| Crystal | Space group | Method | Result |
|---|---|---|---|
| CaMgSi2Ge | No. 6 | r2SCAN meta-GGA | mean distance from Si to its 4 nearest neighbours 2.531 Å; mean distance from Ge to its 4 nearest neighbours 2.527 Å |
| SiCN2 | No. 31 | r2SCAN meta-GGA | mean distance from Si to its 4 nearest neighbours 1.747 Å |